According to DFT-PBEsol, Ti₃Ta₃C₂N₄ in P3m1, trigonal has a stiffness matrix element C33 of 504.1 GPa, a stiffness matrix element C44 of 218.1 GPa, a ν (Hill average) of 0.256, a v_L (polycrystal) of 7.266 km s⁻¹, a polycrystalline transverse sound velocity of 4.162 km s⁻¹ and a Θ_D (elastic) of 636.8 K. According to DFT-PBEsol, strontium palladium iridium germanide (SrPdIrGe₂) in I4̄m2, tetragonal has a stiffness matrix element C33 of 121.2 GPa, a stiffness matrix element C44 of 59.39 GPa, a ħω_p (directional average) of 4.145 eV, an ab-plane unscreened plasma frequency of 4.068 eV, a Drude plasma energy ħω_p along the c axis of 4.295 eV and a direction-averaged ρλ of 14.20 10⁻¹⁶ Ω m².